DFT results

Q: What does r²SCAN give for LiSr2IO6 (I4/m, No. 87)?
A: The ΔEf is -2.03 eV/atom.

Task: estimate the r²SCAN result for Ba4CaGe (P4/nmm, No. 129).
Answer: ΔEf -0.37 eV/atom

Task: estimate the r²SCAN result for Si3BN5 (R-3, No. 148).
Answer: ΔEf -1.18 eV/atom

Q: What does r²SCAN+U give for AgO (P21/c, No. 14)?
A: The ΔEf is -0.23 eV/atom.
Experimentally, it has a formation enthalpy of -0.06291 eV/atom.

Task: estimate the r²SCAN result for V2Ni2In (P4/mbm, No. 127).
Answer: ΔEf -0.06 eV/atom

Task: estimate the r²SCAN result for Cr7Ge (P4/nmm) (no spin).
Answer: ΔEf 0.24 eV/atom

Task: estimate the r²SCAN+rVV10 result for stibnite (Sb2S3).
Answer: ΔEf -0.29 eV/atom
In the lab, it shows a formation enthalpy of -158 kJ/mol (orthorhombic).

Q: What does r²SCAN give for K4LiSn2N3 (P1, No. 1)?
A: The ΔEf is -0.23 eV/atom.

Q: What does r²SCAN give for Mo3SiC2 (P63/mmc, No. 194)?
A: The ΔEf is -0.01 eV/atom.

Task: estimate the r²SCAN+U result for Mn2MoO6 (Aea2, No. 41).
Answer: ΔEf -1.86 eV/atom

Task: estimate the r²SCAN+rVV10 result for Hf2PNS (R-3m, No. 166).
Answer: ΔEf -1.70 eV/atom

Q: What does r²SCAN+U give for BaCuInF7 (C2/c, No. 15)?
A: The ΔEf is -2.98 eV/atom.

Q: What does r²SCAN give for Cr2Ge (I4/mcm)?
A: The ΔEf is 0.00 eV/atom.

Task: estimate the r²SCAN result for Cu2ZrRuO6 (P1, No. 1).
Answer: ΔEf -1.67 eV/atom

Task: estimate the r²SCAN+U result for InV5O12 (C2/c, No. 15).
Answer: ΔEf -2.37 eV/atom

Task: estimate the r²SCAN+rVV10 result for In2SiS5 (P21/c).
Answer: ΔEf -0.70 eV/atom

Task: estimate the r²SCAN result for Rb3Y2(AsO4)3 (C2, No. 5) (without spin polarization).
Answer: ΔEf -2.32 eV/atom

Task: estimate the r²SCAN result for SrInAlO4 (Pnma, No. 62).
Answer: ΔEf -2.70 eV/atom

Task: estimate the HSE result for La2Si2O7 (C2/m, No. 12).
Answer: ΔEf -3.31 eV/atom

Q: What does r²SCAN+U give for Mg4NiMn3O8 (R-3m, No. 166)?
A: The ΔEf is -2.39 eV/atom.

Q: What does r²SCAN give for Ba3Fe2Sc2Si2O5 (I4/mmm)?
A: The ΔEf is -2.29 eV/atom.

Task: estimate the r²SCAN result for Y4B3 (P21/c, No. 14).
Answer: ΔEf -0.38 eV/atom

Q: What does r²SCAN+rVV10 give for Cu4Al9Sb3O22F2 (P-1, No. 2) (without spin polarization)?
A: The ΔEf is -2.44 eV/atom.

Task: estimate the r²SCAN result for YIn3O6 (Ia-3).
Answer: ΔEf -2.31 eV/atom